Simulation summary

Crystal	Symmetry	Case	Method	Remark	Isotropic hyperfine constant a(²⁹Si) [MHz]	Silicon-29 dipolar hyperfine coupling constant (A∥ − A_iso)/2 [MHz]
Si (elemental silicon)	-	complex formed by Ni in an interstitial position and substitutional Ga, charge 0, spin 1/2, about Cs symmetry, nucleus: Si with 4 Si at 2.36 Å, 5.88 Å from the atom with the most spin, mean of 2 alike	HSE06	the isotropic part lacks core polarization	-10.3	-1.95
4H-carborundum	-	complex formed by Sc at the Si position and Ga at the Si position, 4H polytype, charge -1, spin 1/2, on the hexagonal site of Si and the quasi-cubic site of Si, about Cs symmetry, nucleus: Si with 4 C at 1.83 to 1.88 Å, 1.83 Å from the atom with the most spin, mean of 2 alike	r2SCAN on HSE06 geometries	the isotropic part lacks core polarization	25.2	0.61
low quartz (silicon(IV) oxide)	-	complex formed by Cu in an interstitial position and C at the O position, charge +2, spin 1/2, about C1 symmetry, nucleus: Si with 3 O at 1.57 to 1.68 Å and 1 C at 1.84 Å, 1.84 Å from the atom with the most spin	r2SCAN on HSE06 geometries	may be spin-contaminated; the isotropic part lacks core polarization	32.5	-1.58
beta-Si3N4	P63/m	Mg on Si's site next to Si on N's site, charge -2, spin 1/2, on the N site with 3 Si at a mean 1.74 Å, about Cs symmetry, nucleus: Si with 4 N at 1.69 to 1.74 Å, 4.14 Å from the atom with the most spin, mean of 2 alike	PBEsol on HSE06 geometries	the isotropic part lacks core polarization	-28.1	-1.90
zincblende SiGe	-	Tc at the Si position, an ordered alloy, charge 0, spin 1/2, about D2d symmetry, nucleus: Si with 4 Ge at 2.40 to 2.41 Å, 3.93 Å from the atom with the most spin, mean of 8 alike	r2SCAN on HSE06 geometries	the isotropic part lacks core polarization	-1.22	-0.52
HfSiO4	I41/amd	Si on Hf's site next to Y on Hf's site, charge 0, spin 1/2, about Cs symmetry, nucleus: Si with 4 O at 1.59 to 1.70 Å, 1.7 Å from the atom with the most spin	DD-PBE0 on HSE06 geometries	a lower, rearranged state exists; the isotropic part lacks core polarization	30.6	-1.06